Task: estimate the r2SCAN+rVV10 result for C5H7N3O2S in P21/c.
Answer: electron mass (at 2° from a) 4.9 m_e, electron mass (at 2° from the normal to the ab plane) 9.5 m_e and electron mass (along b) 11 m_e

Task: estimate the r2SCAN+rVV10 result for CsSbS6 in P2_1/c.
Answer: electron mass (along a) 0.18 m_e, electron mass (normal to the ab plane) 4.2 m_e and electron mass (along b) 13 m_e

Task: estimate the r2SCAN+rVV10 result for K3PaSe4 in Cmmm.
Answer: electron mass (along c) 3.1 m_e

Q: What does r2SCAN+rVV10 give for C9H12Cl2CuN4 in P-1?
A: The electron mass (at 3° from [01−1]) is 15 m_e.

Task: estimate the r2SCAN+rVV10 result for PbInI2Cl in Cmcm.
Answer: electron mass (along c) 0.40 m_e, electron mass (along b) 0.48 m_e and electron mass (along a) 0.52 m_e

Task: estimate the r2SCAN result for AgInW2O8 in C2/c.
Answer: electron mass (at 21° from the normal to the ab plane) 1.2 m_e, electron mass (at 6° from [10−1]) 2.3 m_e and electron mass (along b) 2.4 m_e

Task: estimate the r2SCAN+rVV10 result for C4H10ClF2N in P2_1/c.
Answer: electron mass (at 11° from c) 0.91 m_e, electron mass (along b) 1.0 m_e and electron mass (at 11° from the normal to the bc plane) 1.3 m_e

Q: What does r2SCAN+U give for Mg14TiVO16 in Pmmm?
A: The electron mass (along b) is 0.36 m_e, the electron mass (along c) is 0.38 m_e and the electron mass (along a) is 0.38 m_e.

Q: What does r2SCAN give for Cs2ZrO3 in Cmcm?
A: The electron mass (along a) is 0.65 m_e, the electron mass (along c) is 0.69 m_e and the electron mass (along b) is 3.3 m_e.

Q: What does r2SCAN+rVV10 give for CsKAuP in P2_1/m?
A: The electron mass (along b) is 0.20 m_e, the electron mass (at 4° from a) is 0.45 m_e and the electron mass (at 4° from the normal to the ab plane) is 0.79 m_e.

Task: estimate the r2SCAN result for Y4O(NO3)(OH)9 in P2_1.
Answer: electron mass (along a) 17 m_e

Task: estimate the r2SCAN+rVV10 result for Ho4RuBr5 in P42/nnm.
Answer: electron mass (in the ab plane) 4.1 m_e and electron mass (along c) 11 m_e

Q: What does r2SCAN give for La2Ag2O2TeSe in P4mm?
A: The electron mass (in the ab plane) is 0.32 m_e and the electron mass (along c) is 0.35 m_e.

Q: What does r2SCAN+rVV10 give for KTlTcCl6 in P-31c?
A: The electron mass (in the ab plane) is 10 m_e and the electron mass (along c) is 45 m_e.

Q: What does r2SCAN+U+rVV10 give for Cs2SrCrI6 in C2/m?
A: The electron mass (along b) is 1.1 m_e and the electron mass (at 18° from a) is 16 m_e.

Task: estimate the r2SCAN+U result for Pb2NiPdO6 in R3.
Answer: electron mass (in the ab plane) 2.0 m_e and electron mass (along c) 3.8 m_e